Computed values

WO2, sheet by PBEsol → lattice constant a 2.808 angstrom, ⟨d_NN⟩ 2.033 angstrom, vertical distance between the top and bottom atoms 2.455 angstrom
Sn₃ZrS₈, sheet by PBE → lattice constant a 3.685 angstrom, cell parameter along the b axis 12.86 angstrom, ⟨d_NN⟩ 2.581 angstrom, vertical distance between the top and bottom atoms 3.008 angstrom, shortest bond length from Zr to its first coordination sphere 2.571 angstrom, d_max from Zr to its first coordination shell 2.624 angstrom
HfSeTe, sheet by PBE → lattice constant a 3.857 angstrom, ⟨d_NN⟩ 2.752 angstrom, vertical distance between the top and bottom atoms 3.350 angstrom, shortest bond length from Hf to its first coordination sphere 2.675 angstrom, d_max from Hf to its first coordination shell 2.907 angstrom
Zr₂HfO₆ (Immm), at 12 GPa by PBEsol → lattice constant a 3.522 angstrom, cell parameter along the b axis 4.981 angstrom, lattice constant c 10.57 angstrom, volumetric mass density 8.187 g/cm3, ⟨d_NN⟩ 2.150 angstrom, shortest bond length from O to its first coordination sphere 2.145 angstrom
CsRbSn2Cl6 (P4/mmm) by PBEsol → lattice constant a 5.495 angstrom, lattice constant c 11.00 angstrom, volumetric mass density 3.342 g/cm3, ⟨d_NN⟩ 2.970 angstrom
Y3Sc2GaN6 (P3m1), +0.8% biaxial strain in the (11-20) plane by PBEsol → lattice constant a 3.309 angstrom, lattice constant c 16.00 angstrom, volumetric mass density 5.624 g/cm3, ⟨d_NN⟩ 2.302 angstrom, shortest bond length from N to its first coordination sphere 2.213 angstrom, d_max from N to its first coordination shell 2.404 angstrom
CdP₂SnS₆ (R3) by rev-vdW-DF2 → lattice constant a 6.430 angstrom, lattice constant c 19.32 angstrom, volumetric mass density 3.495 g/cm3, ⟨d_NN⟩ 2.205 angstrom
B₂NP (P3̄m1) by rev-vdW-DF2 → lattice constant a 2.646 angstrom, lattice constant c 5.174 angstrom, volumetric mass density 3.526 g/cm3, ⟨d_NN⟩ 1.931 angstrom
InAlZnO4 (R3m) by PBE → lattice constant a 3.292 angstrom, lattice constant c 25.92 angstrom, volumetric mass density 5.552 g/cm3, ⟨d_NN⟩ 1.968 angstrom
lithium cesium chromate (F4̄3m) by PBE → lattice constant a 8.228 angstrom, volumetric mass density 3.051 g/cm3, ⟨d_NN⟩ 1.944 angstrom, shortest bond length from O to its first coordination sphere 1.652 angstrom, d_max from O to its first coordination shell 1.652 angstrom
Sn₂WZrS₄ (P6̄m2), +2.25% biaxial strain in the (0001) plane by rev-vdW-DF2 → lattice constant a 3.419 angstrom, lattice constant c 18.06 angstrom, volumetric mass density 5.820 g/cm3, ⟨d_NN⟩ 2.542 angstrom, shortest bond length from Zr to its first coordination sphere 2.565 angstrom, d_max from Zr to its first coordination shell 2.565 angstrom
AgCuCl₂ (P4̄m2), at 1 GPa by PBEsol → lattice constant a 3.736 angstrom, lattice constant c 6.045 angstrom, volumetric mass density 4.768 g/cm3, ⟨d_NN⟩ 2.343 angstrom, shortest bond length from Cl to its first coordination sphere 2.278 angstrom, d_max from Cl to its first coordination shell 2.539 angstrom